First-principles data

* Al6MoNb (0 1 0) surface (space group No. 12), 3.9 Å film: DFT (r2SCAN) computed band gap Eg 0.00 eV
* AlPd3Sc2 (10-10) surface (space group No. 164), 7.8 Å film: hybrid DFT (HSE06) computed band gap Eg 0.00 eV
* AgIIn2Se3 (space group No. 1): SCAN0 computed band gap Eg 2.16 eV
* SiW, slab cut parallel to the (101) plane, about 11 Å thick, with Al for the outermost Si: DFT (r2SCAN) computed band gap Eg 0.00 eV
* Au4In3Pd2, slab cut parallel to the (001) plane, about 8 Å thick (on the ordered crystal's own axes), with Ag for the outermost In: hybrid DFT (HSE06) computed band gap Eg 0.00 eV
* Al3NbTi2 (11-20) surface (space group No. 164), 9.0 Å film: DFT (LDA) computed band gap Eg 0.00 eV
* InSbSn (11-20) surface (space group No. 160), 8.5 Å film: mBEEF computed band gap Eg 0.00 eV
* HfScTe4 (space group No. 10): DFT (r2SCAN) computed band gap Eg 0.00 eV
* Pd3Se4 (space group No. 12): hybrid DFT (HSE06) computed band gap Eg 0.00 eV
* Ba5S3SeTe (space group No. 44): DFT (PBEsol) computed band gap Eg 1.60 eV
* ferrous pyrophosphate (0 1 0) surface (space group No. 14), 4.9 Å film: PBEsol+DMFT computed band gap Eg 4.00 eV
* LaSb6Y5 (space group No. 12): hybrid DFT (HSE06) computed band gap Eg 0.00 eV